First-principles data

Task: estimate the ωB97M-V/SMD//B3LYP-D4 result for the aqueous cleavage of the Si-O bond of Si(OH)3-OGe(OH)3 (a cluster model of SiGe's oxide) by OH⁻ (3 further explicit waters, etchant at 1 mol/L, associative path) (remark: this method missed its lab check).
Answer: G(reactant complex) − G(separated reactants) at 25 °C -25.6 kJ/mol, Gibbs free energy of the first transition state (Si-O bond formation and H transfer) relative to the separated reactants at 25 °C 22.7 kJ/mol, relative Gibbs energy of the intermediate adduct (25 °C, separated reactants taken as zero) -8.5 kJ/mol, relative free energy of TS2 at 25 °C (Si-O cleavage, separated reactants taken as zero) 15.3 kJ/mol and Gibbs free energy change from the separated reactants to the product complex at 25 °C -19.3 kJ/mol